Simulation summary

According to HSE06, the (311) surface plane of Ba2BiScO6 (space group Fm-3m) (a half layer of Bi termination above BaO3, from the bulk band edges) has an ionization energy of 6.0 eV.

According to HSE06, the (11-20) surface plane of Ca3Ir(CN)3 (space group P6_3/m) (N (out of CN) termination above Ca (out of CaC), N, C (out of CaC), Ca, C (out of CN) and CaN, from the bulk band edges) has an ionization energy of 3.5 eV.